DFT results

| crystal | space group | system | functional | remark | result |
|---|---|---|---|---|---|
| Cu3Au-type MnNi₃ | - | Cd_Mn, 1 out of 8 | DFT-PBEsol | - | DOS within ~0.4 eV of E_F 1.192 states/eV per atom; near-E_F spin polarization 11.58 %; total spin magnetic moment of the cell 33.22 Bohr magnetons; maximum atom-resolved spin moment 3.118 Bohr magnetons |
| trigonal MgCd₇SSe₇ | P3m1, no. 156 | Zn_Cd (site 6 of 7), 1 out of 21 | r2SCAN+SOC | doubtful: it includes the strain energy of another functional's geometry | energy of substitution -0.1 eV |
| cubic Ba₂UCoO₆ | Fm-3m, no. 225 | S_O, 1 out of 24 | DFT-PBEsol | - | total spin magnetic moment of the cell 8.102 Bohr magnetons; maximum atom-resolved spin moment 2.261 Bohr magnetons |
| Ga6Al2P3As5 | Pm | neutral P vacancy (site 2 of 3), 32-atom cell, from the pure elements | DFT-r2SCAN | - | formation energy 3.8 eV |
| cubic MgZrPdAg | F-43m, no. 216 | Ag_Zr⁰, 32-atom supercell, elemental reference states | DFT-r2SCAN | - | formation energy 0.9 eV |
| monoclinic Pb₅CdS₆ | C2/m, no. 12 | (010) surface plane, 12.3 Å slab | DFT-r2SCAN | - | electron affinity χ 3.1 eV |
| monoclinic Bi₃InS₆ | P2₁/m, no. 11 | (010) surface plane, 6.0 Å slab | DFT-PBEsol | - | γ_surf 0.5 J m⁻² |
| orthorhombic Sr₂PdO₃ | Immm, no. 71 | (001) surface plane, 12.7 Å slab | DFT-r2SCAN | - | valence band maximum below the vacuum level 3.0 eV |
| PdNb₂Te₆ | - | Sn_Nb in a sheet, 1 out of 6 | DFT-r2SCAN | - | unit-cell parameter a 3.701 angstrom; unit-cell edge length b 20.35 angstrom; thickness d from the bottommost to the topmost atom 4.473 angstrom; average distance from the dopant site to its 7 nearest neighbors 3.079 angstrom; change in the in-plane area per atom 3.088 % |
| orthorhombic BaVS₃ | Cmc2₁, no. 36 | (110) surface plane, 11.5 Å slab | DFT-r2SCAN | doubtful: this method may have relaxed the cell to another structure than the given one | maximum atom-resolved spin moment 0.980 Bohr magnetons |
| Sc6AlGaO2 | Fmmm | - | HSE03 | - | calculated band gap E_g 0.0 eV |
| monoclinic NiAuBi₃ | P2₁/m, no. 11 | - | DFT-r2SCAN | - | Au–neighbour distance averaged over the 7 closest atoms 3.052 angstrom |
| Pd4Ag | R-3m | neutral Pd vacancy (next to 12 Pd), 35-atom cell | HSE03 | - | DOS within ~0.4 eV of E_F 1.018 states/eV per atom |
| monoclinic Mo₅Ag | C2/m, no. 12 | (100) surface plane, 7.7 Å slab | PET-MAD-S 1.6 (machine-learned potential) | - | γ_surf 2.7 J m⁻² |
| Sr2Au2Bi | Cmmm | (110) surface, 9.0 Å film | DFT-PBEsol | - | DOS within ~0.2 eV of E_F 0.364 states/eV per atom |
| La2Au2CuPt3 | Cm | - | DFT-PBEsol | - | formation energy per atom -0.6 eV/atom |
| tetragonal Y₅PtZn₄ | P4/mmm, no. 123 | (110) surface plane, 5.0 Å slab | DFT-HSE06 | - | DOS within ~0.2 eV of E_F 1.029 states/eV per atom |
| tetragonal Fe₃Pd₂ | P4/mmm, no. 123 | - | SCAN | - | DOS within ~0.4 eV of E_F 0.639 states/eV per atom; near-E_F spin polarization -62.90 %; maximum atom-resolved spin moment 3.249 Bohr magnetons |
| hexagonal NpIrSn | P-62m, no. 189 | - | DFT-r2SCAN | - | magnetic moment 1.2 μ_B/atom |
| orthorhombic ordered In₀.₆Ga₀.₄N | Imm2, no. 44 | Ga_In⁰ (site 1 of 2), 30-atom supercell, elemental reference states | DFT-r2SCAN | - | formation energy -1.0 eV |
| tetragonal Mg₂Ir₂Si | P4/mbm, no. 127 | - | DFT-r2SCAN | - | DOS within ~0.2 eV of E_F 0.426 states/eV per atom |
| monoclinic Co₂Ge₃O₈ | C2/m, no. 12 | (100) surface plane, 4.8 Å slab | DFT-HSE06 | - | maximum atom-resolved spin moment 2.537 Bohr magnetons |
| Sc3Pd2Zn | P4/mmm | (110) surface, 4.7 Å film | DFT (LDA) | doubtful | DOS within ~0.2 eV of E_F 0.868 states/eV per atom |
| orthorhombic Sc₆Ru₃Ir₂ | Immm, no. 71 | - | DFT-PBEsol | - | bulk elastic modulus 138 GPa |